crystal, theory, remark, "downhill hop rate across the step edge, per path, 25 °C [s⁻¹]", "downhill hop rate across the step edge, per path, 100 °C [s⁻¹]", "downhill hop rate across the step edge, per path, 250 °C [s⁻¹]", "downhill hop rate across the step edge, per path, 400 °C [s⁻¹]"
a single Co adatom at a close-packed step of Cu(100), transition-state theory on r2SCAN+rVV10, this method missed its lab check on barriers, 5.8e-05, 0.14, 1000, 140000
lone iridium adatom at an A step on Ir(111) whose edge has tantalum in every second site, transition-state theory on r2SCAN+rVV10, this method missed its lab check on barriers; the added element's arrangement is assumed, 210, 22000, 4.4e+06, 8.3e+07
lone Cu adatom at a square-microfaceted A step on Rh(111), transition-state theory on RPBE with PBEsol's prefactor, the same calculation in r2SCAN+rVV10 missed its lab check on barriers, 6e+06, 7.8e+07, 1.4e+09, 7.3e+09
"lone Ru adatom at an A step (square microfacet) of Ru(0001), with Sn at every third step-edge site", transition-state theory on r2SCAN+rVV10 with PBEsol's prefactor, "this method missed its lab check on barriers; the adatom is metastable, as it's lower once it enters or rearranges the surface; functionals disagree on its spin; the slab's magnetism may be an artefact; the added element's arrangement is assumed", 0.11, 61, 80000, 4.3e+06
a single Ru adatom at a close-packed step of Mo(110), transition-state theory on r2SCAN+rVV10, this method missed its lab check on barriers; the slab's magnetism may be an artefact, 6.2e-11, 2.2e-06, 0.32, 240